[r2SCAN] tetragonal cobalt niobium germanide CoNbGe2 in P4/nmm, (100) face, d_slab = 12.9 Å: E_surf = 1.93 J/m2